Computed values

r2SCAN run on (100)-oriented TaO2 surface (P21/c), outermost layer O, subsurface Ta finished: direction-averaged surface stress (tensile positive) = 1.1 N/m
r2SCAN+rVV10 run on (100)-oriented Sr2ScGaTe5 surface (Cmc21), outermost layer Sr2ScGaTe5, subsurface Sr2ScGaTe5 finished: direction-averaged surface stress (tensile positive) = 0.1 N/m
r2SCAN run on Ba2Nd2Cu2Ti2O11 (P4/mmm), (112) surface, ending in Cu over O (out of TiO2), half a plane of Ba2O2, 2 O, TiO (out of TiO2) and Nd2O (remark: 4f levels left out) finished: direction-averaged surface stress (tensile positive) = 0.4 N/m
r2SCAN run on (101)-oriented CaPdPtGe2 surface (P4/nmm), outermost layer a half-occupied layer of Ca, subsurface PdGe finished: direction-averaged surface stress (tensile positive) = 0.9 N/m
r2SCAN run on (100)-oriented alpha-NbO2 surface (I41/a), outermost layer O, subsurface O and Nb finished: direction-averaged surface stress (tensile positive) = 0.4 N/m
r2SCAN run on (001)-oriented Ta5GeB2 surface (I4/mcm), outermost layer a half-occupied layer of Ge, subsurface 2 Ta finished: direction-averaged surface stress (tensile positive) = 3.6 N/m
r2SCAN+rVV10 run on (110)-oriented Ca3AsBr3 surface (Pm-3m), outermost layer a half-occupied layer of Ca2Br2, subsurface CaAsBr finished: direction-averaged surface stress (tensile positive) = 0.4 N/m
r2SCAN run on (0001)-oriented W2N surface (P63/mmc), outermost layer a half-occupied layer of N, subsurface W finished: direction-averaged surface stress (tensile positive) = 0.8 N/m